formula	symmetry	case	method	remark	substitution energy E_sub [eV]
Al6 Fe1	Cmcm	As_Al center (site 3 of 3), site fraction 1/24	HSE06	-	1.1
Mg1 Pb1 Se2	C2/m	Br_Se center (next to 3 Mg and 3 Pb), site fraction 1/16	LAK	doubtful: it includes the strain energy of another functional's geometry	0.2
Cr23C6	Fm-3m	W substituting for Cr (12-fold site), 1 in 23	MS0	-	0.6
Hf3 In1 N1	Cmcm	Pb_In center, site fraction 1/6	AM05	doubtful: it includes the strain energy of another functional's geometry	0.5
Al1 As3 Ga1 In1	P3m1	Se_As center (next to 1 Al and 3 Ga), site fraction 1/12	r²SCAN	-	0.4
Al2 C2 Ta1 Ti3	P3m1	Nb_Ti center (site 2 of 3), site fraction 1/12	HSE06	-	0.1
ZrPdSi	P31m	Al substituting for Si (next to 6 Pd and 3 Zr), 1 in 9	r2SCAN+SOC	doubtful: it includes the strain energy of another functional's geometry	0.5
As1 K1 Zn1	P-6m2	Si_As center, site fraction 1/12	HSE06	doubtful: it includes the strain energy of another functional's geometry	2.5
bixbyite scandium(III) oxide	-	Br_O center, site fraction 1/24	r2SCAN+D3(BJ)-ATM	-	6.6
C2 Ge1 Hf4 P1	P-6m2	B_C center, site fraction 1/8	PBEsol	-	0.9
arsenopyrite-type iridium dinitride	-	Te_Ir center, site fraction 1/16	mBEEF	doubtful: it includes the strain energy of another functional's geometry	3.2
15R-carborundum	-	Se_Si center (site 3 of 5), site fraction 1/35	HSE06	-	6.7
Ti5Sn3	P63/mcm	K substituting for Ti (15-fold site), 1 in 20	SG4	doubtful: it includes the strain energy of another functional's geometry	3.1
Nb2AlC MAX phase	P63/mmc	Cr_Al center, site fraction 1/8	SevenNet-l3i5 (machine-learned potential)	-	2.6
rock-salt ThC	Fm-3m	B substituting for C, 1 in 16	SevenNet-0 (machine-learned potential)	-	0.4
Al10 Nb1 W1	P312	Cd_Al center (site 2 of 5), site fraction 1/40	r²SCAN	-	1.7
Ag1 Fe2 S3	Cmce	Bi_S center (4-fold site), site fraction 1/12	SevenNet-0 (machine-learned potential)	doubtful: it relaxed to a cell whose proportions differ from the given one's by over 8%	1.3
As6 Ga7 N1	I-4m2	In_Ga center (site 2 of 4), site fraction 1/14	PBEsol	-	0.5
hexagonal magnesium diboride	-	Na_Mg center, site fraction 1/8	PET-OMAD-S (machine-learned potential)	-	1.8
Ni3 Y1 Zn2	Cmmm	La_Y center, site fraction 1/6	PBEsol	-	0.3
cubic barium silicide	-	Zr_Ba center, site fraction 1/8	LDA	doubtful: it includes the strain energy of another functional's geometry	2.0
Mg3TiRh4	P4/mmm	Cu substituting for Rh, 1 in 16	HSE06	-	1.1
As2 Rb2 V1	Ibam	Ta_V center, site fraction 1/6	PBEsol	doubtful: it relaxed to a cell whose proportions differ from the given one's by over 8%	0.2
Pd2Bi	P-62m	Ag substituting for Pd (13-fold site), 1 in 18	PBEsol	-	0.6
Cu1 Ir1 Ni1 S4	Imma	Co_Ni center, site fraction 1/4	PBEsol	-	-0.3
Ge2 N4 Zr1	R3m	Al_Ge center (3-fold site), site fraction 1/8	PET-OMat-S (machine-learned potential)	-	-1.4
Cu4 Hf2 Ni3	C2/m	Sc_Hf center, site fraction 1/8	r2SCAN+rVV10	doubtful: it includes the strain energy of another functional's geometry	0.0
ilmenite-type magnesium metagermanate	-	Sn_Mg center, site fraction 1/8	LAK	doubtful: it includes the strain energy of another functional's geometry	6.7
M'-type gadolinium orthotantalate	-	Ti_Ta center, site fraction 1/4	PET-OMat-S (machine-learned potential)	-	1.6
AgCu2Al4	I4mm	Mn substituting for Cu (next to 8 Al and 4 Cu), 1 in 10	PET-OMat-S (machine-learned potential)	-	-0.1
Ga6Ge5	R-3c	Al substituting for Ga, 1 in 36	r²SCAN	-	0.0
CaRuBN	P4/nmm	C substituting for N, 1 in 8	PBEsol	-	3.6